According to PBE0-D3(BJ), the gas-phase reaction Mo(OiPr)6 → Mo(OH)(OiPr)5 + propene has a magnitude of the transition state's imaginary frequency of 935 cm-1, a C-H distance in the transition state (breaking bond) of 1.215 Å, a O-C distance in the transition state (breaking bond) of 2.304 Å and a O-H distance in the transition state (forming bond) of 1.569 Å.
At the PBE0-D3(BJ) level, the gas-phase reaction LaCp3 + NH3 → LaCp2(NH2) + CpH shows a magnitude of the transition state's imaginary frequency of 442 cm-1, a N-H distance in the transition state (breaking bond) of 1.666 Å, a La-C distance in the transition state (breaking bond) of 3.099 Å, a C-H distance in the transition state (forming bond) of 1.230 Å and a La-N distance in the transition state (forming bond) of 2.386 Å.
According to PBE0-D3(BJ), the gas-phase reaction AsH2(NEt2) → AsH2(NHEt) + C2H4 has a magnitude of the transition state's imaginary frequency of 1158 cm-1, a C-H distance in the transition state (breaking bond) of 1.696 Å, a N-C distance in the transition state (breaking bond) of 1.573 Å and a N-H distance in the transition state (forming bond) of 1.150 Å.
According to PBE0-D3(BJ), the gas-phase reaction TaCl5 + NH3 → TaCl4(NH2) + HCl has a magnitude of the transition state's imaginary frequency of 195 cm-1, a N-H distance in the transition state (breaking bond) of 1.673 Å, a Ta-Cl distance in the transition state (breaking bond) of 2.991 Å, a Cl-H distance in the transition state (forming bond) of 1.362 Å and a Ta-N distance in the transition state (forming bond) of 2.035 Å.
According to ωB97M-V, the gas-phase reaction MoO2HF → MoO2 + HF (remark: the program warned about an electronic state) has a magnitude of the transition state's imaginary frequency of 742 cm-1, a Mo-H distance in the transition state (breaking bond) of 1.923 Å, a Mo-F distance in the transition state (breaking bond) of 2.106 Å and a F-H distance in the transition state (forming bond) of 1.082 Å.
According to PBE0-D3(BJ), the gas-phase reaction HfCl4 + H2S → HfCl3(SH) + HCl has a magnitude of the transition state's imaginary frequency of 167 cm-1, a S-H distance in the transition state (breaking bond) of 1.830 Å, a Hf-Cl distance in the transition state (breaking bond) of 2.766 Å, a Cl-H distance in the transition state (forming bond) of 1.424 Å and a Hf-S distance in the transition state (forming bond) of 2.546 Å.
According to PBE0-D3(BJ), the gas-phase reaction CoF2 + H2 → CoHF + HF has a magnitude of the transition state's imaginary frequency of 664 cm-1, a H-H distance in the transition state (breaking bond) of 1.129 Å, a Co-F distance in the transition state (breaking bond) of 2.031 Å, a F-H distance in the transition state (forming bond) of 1.103 Å and a Co-H distance in the transition state (forming bond) of 1.688 Å.
At the PBE0-D3(BJ) level, the gas-phase reaction Mo(OtBu)6 → Mo(OH)(OtBu)5 + Me2C=CH2 shows a magnitude of the transition state's imaginary frequency of 544 cm-1, a C-H distance in the transition state (breaking bond) of 1.177 Å, a O-C distance in the transition state (breaking bond) of 2.625 Å and a O-H distance in the transition state (forming bond) of 1.650 Å.
At the PBE0-D3(BJ) level, the gas-phase reaction Hf(iPr)(OMe)3 → HfH(OMe)3 + propene shows a magnitude of the transition state's imaginary frequency of 404 cm-1, a C-H distance in the transition state (breaking bond) of 1.717 Å, a Hf-C distance in the transition state (breaking bond) of 2.496 Å and a Hf-H distance in the transition state (forming bond) of 1.905 Å.
According to PBE0-D3(BJ), the gas-phase reaction BMe2(NHiPr) → BHMe2 + HN=CMe2 has a magnitude of the transition state's imaginary frequency of 199 cm-1, a C-H distance in the transition state (breaking bond) of 2.008 Å, a B-N distance in the transition state (breaking bond) of 1.749 Å and a B-H distance in the transition state (forming bond) of 1.246 Å.
According to PBE0-D3(BJ), the gas-phase reaction Ge(NEtMe)4 + HF → GeF(NEtMe)3 + HNEtMe has a magnitude of the transition state's imaginary frequency of 153 cm-1, a F-H distance in the transition state (breaking bond) of 1.433 Å, a Ge-N distance in the transition state (breaking bond) of 2.018 Å, a N-H distance in the transition state (forming bond) of 1.074 Å and a Ge-F distance in the transition state (forming bond) of 2.349 Å.
At the PBE0-D3(BJ) level, the gas-phase reaction InCl2(OEt) → InCl2(OH) + C2H4 shows a magnitude of the transition state's imaginary frequency of 1421 cm-1, a C-H distance in the transition state (breaking bond) of 1.567 Å, a O-C distance in the transition state (breaking bond) of 1.667 Å and a O-H distance in the transition state (forming bond) of 1.131 Å.
At the PBE0-D3(BJ) level, the gas-phase reaction CoCp(CO)2 + HF → CoF(CO)2 + CpH shows a magnitude of the transition state's imaginary frequency of 768 cm-1, a F-H distance in the transition state (breaking bond) of 1.247 Å, a Co-C distance in the transition state (breaking bond) of 3.188 Å, a C-H distance in the transition state (forming bond) of 1.307 Å and a Co-F distance in the transition state (forming bond) of 1.875 Å.
According to PBE0-D3(BJ), the gas-phase reaction Si(iBu)Cl3 → SiHCl3 + Me2C=CH2 has a magnitude of the transition state's imaginary frequency of 373 cm-1, a C-H distance in the transition state (breaking bond) of 1.969 Å, a Si-C distance in the transition state (breaking bond) of 2.029 Å and a Si-H distance in the transition state (forming bond) of 1.540 Å.
According to PBE0-D3(BJ), the gas-phase reaction HCOOH → CO2 + H2 has a magnitude of the transition state's imaginary frequency of 2129 cm-1, a C-H distance in the transition state (breaking bond) of 1.425 Å, a O-H distance in the transition state (breaking bond) of 1.309 Å and a H-H distance in the transition state (forming bond) of 1.029 Å.
At the PBE0-D3(BJ) level, the gas-phase reaction ZrCl3(NHMe) → ZrHCl3 + HN=CH2 shows a magnitude of the transition state's imaginary frequency of 215 cm-1, a C-H distance in the transition state (breaking bond) of 2.169 Å, a Zr-N distance in the transition state (breaking bond) of 2.340 Å and a Zr-H distance in the transition state (forming bond) of 1.868 Å.
According to PBE0-D3(BJ), the gas-phase reaction Ga(NHtBu)3 → Ga(NH2)(NHtBu)2 + Me2C=CH2 has a magnitude of the transition state's imaginary frequency of 1152 cm-1, a C-H distance in the transition state (breaking bond) of 1.681 Å, a N-C distance in the transition state (breaking bond) of 1.562 Å and a N-H distance in the transition state (forming bond) of 1.149 Å.
At the PBE0-D3(BJ) level, the gas-phase reaction InMe2(dmp) + NH3 → InMe(NH2)(dmp) + CH4 (dmp: 3-dimethylaminopropyl) shows a magnitude of the transition state's imaginary frequency of 1406 cm-1, a N-H distance in the transition state (breaking bond) of 1.266 Å, a In-C distance in the transition state (breaking bond) of 2.567 Å, a C-H distance in the transition state (forming bond) of 1.473 Å and a In-N distance in the transition state (forming bond) of 2.236 Å.
At the PBE0-D3(BJ) level, the gas-phase reaction Al(tBu)Cl2 → AlHCl2 + Me2C=CH2 shows a magnitude of the transition state's imaginary frequency of 786 cm-1, a C-H distance in the transition state (breaking bond) of 1.664 Å, a Al-C distance in the transition state (breaking bond) of 2.094 Å and a Al-H distance in the transition state (forming bond) of 1.661 Å.
At the PBE0-D3(BJ) level, the gas-phase reaction AlHMe2 + NH3 → AlMe2(NH2) + H2 shows a magnitude of the transition state's imaginary frequency of 1244 cm-1, a N-H distance in the transition state (breaking bond) of 1.390 Å, a Al-H distance in the transition state (breaking bond) of 1.829 Å, a H-H distance in the transition state (forming bond) of 1.012 Å and a Al-N distance in the transition state (forming bond) of 1.910 Å.
According to PBE0-D3(BJ), the gas-phase reaction InH2(NHMe) → InH + MeNH2 has a magnitude of the transition state's imaginary frequency of 1256 cm-1, a In-H distance in the transition state (breaking bond) of 1.792 Å, a In-N distance in the transition state (breaking bond) of 2.201 Å and a N-H distance in the transition state (forming bond) of 1.639 Å.
At the PBE0-D3(BJ) level, the gas-phase reaction AlH2(Me-amd) → AlH(CH3NC(CH2)NCH3) + H2 (Me-amd: N,N'-dimethylacetamidinate) shows a magnitude of the transition state's imaginary frequency of 586 cm-1, a C-H distance in the transition state (breaking bond) of 1.69 Å, a Al-H distance in the transition state (breaking bond) of 1.954 Å and a H-H distance in the transition state (forming bond) of 0.934 Å.
According to PBE0-D3(BJ), the gas-phase reaction MoCpMe(CO)3 + SiH4 → MoCpH(CO)3 + SiH3Me has a magnitude of the transition state's imaginary frequency of 157 cm-1, a Si-H distance in the transition state (breaking bond) of 1.952 Å, a Mo-C distance in the transition state (breaking bond) of 2.361 Å, a Mo-H distance in the transition state (forming bond) of 1.725 Å and a C-Si distance in the transition state (forming bond) of 2.032 Å.
At the PBE0-D3(BJ) level, the gas-phase reaction Si3H8 + NH3 → SiH(SiH3)2(NH2) + H2 shows a magnitude of the transition state's imaginary frequency of 1122 cm-1, a N-H distance in the transition state (breaking bond) of 1.165 Å, a Si-H distance in the transition state (breaking bond) of 2.067 Å, a H-H distance in the transition state (forming bond) of 1.221 Å and a Si-N distance in the transition state (forming bond) of 1.873 Å.